Q: What does r2SCAN meta-GGA give for Mg4HgS5 (I-4)?
A: The energy separation to the next conduction band at the CBM is 2.84 eV, the smallest separation ΔE_min to the next band for near-edge hole states is 0.00 eV, the hole effective mass in the lightest direction is 1.74 mₑ, the mh* along the heaviest direction is 1.78 mₑ, the absolute VBM offset between spin channels is 0.00 eV and the energy separation to the next band at the valence band maximum is 0.00 eV.

Task: estimate the r2SCAN+rVV10 result for HgBe2S3 (Fdd2).
Answer: energy separation to the next conduction band at the CBM 0.42 eV, smallest separation ΔE_min to the next band for near-edge hole states 0.00 eV, hole effective mass in the lightest direction 0.49 mₑ, mh* along the heaviest direction 7.35 mₑ, absolute VBM offset between spin channels 0.00 eV and energy separation to the next band at the valence band maximum 0.02 eV

Q: What does r2SCAN meta-GGA give for HgBeS2 (I-42d)?
A: The energy separation to the next conduction band at the CBM is 0.85 eV, the smallest separation ΔE_min to the next band for near-edge hole states is 0.11 eV, the hole effective mass in the lightest direction is 0.75 mₑ, the mh* along the heaviest direction is 0.99 mₑ, the absolute VBM offset between spin channels is 0.00 eV and the energy separation to the next band at the valence band maximum is 0.16 eV.

Q: What does r2SCAN+rVV10 give for LiLuS2 (R-3m)?
A: The energy separation to the next conduction band at the CBM is 3.26 eV, the smallest separation ΔE_min to the next band for near-edge hole states is 0.00 eV, the hole effective mass in the lightest direction is 0.41 mₑ, the mh* along the heaviest direction is 2.13 mₑ, the absolute VBM offset between spin channels is 0.00 eV and the energy separation to the next band at the valence band maximum is 0.15 eV.

Q: What does r2SCAN+rVV10 give for perovskite HoVO3?
A: The energy separation to the next conduction band at the CBM is 0.02 eV, the smallest separation ΔE_min to the next band for near-edge hole states is 0.00 eV, the hole effective mass in the lightest direction is 4.83 mₑ, the mh* along the heaviest direction is 18.27 mₑ and the energy separation to the next band at the valence band maximum is 0.07 eV.

Task: estimate the r2SCAN+rVV10 result for ZnIn2SnO6 (R3).
Answer: energy separation to the next conduction band at the CBM 4.16 eV, smallest separation ΔE_min to the next band for near-edge hole states 0.00 eV, hole effective mass in the lightest direction 3.82 mₑ, mh* along the heaviest direction 4.42 mₑ, absolute VBM offset between spin channels 0.00 eV and energy separation to the next band at the valence band maximum 0.14 eV

Task: estimate the r2SCAN+rVV10 result for AgCd2AlSe4 (I-42m).
Answer: energy separation to the next conduction band at the CBM 1.85 eV, smallest separation ΔE_min to the next band for near-edge hole states 0.11 eV, hole effective mass in the lightest direction 1.21 mₑ, mh* along the heaviest direction 1.41 mₑ, absolute VBM offset between spin channels 0.00 eV and energy separation to the next band at the valence band maximum 0.18 eV

Q: What does r2SCAN+rVV10 give for Sr3Ga2O6 (P21)?
A: The energy separation to the next conduction band at the CBM is 1.87 eV, the smallest separation ΔE_min to the next band for near-edge hole states is 0.00 eV, the hole effective mass in the lightest direction is 7.97 mₑ, the absolute VBM offset between spin channels is 0.00 eV and the energy separation to the next band at the valence band maximum is 0.12 eV.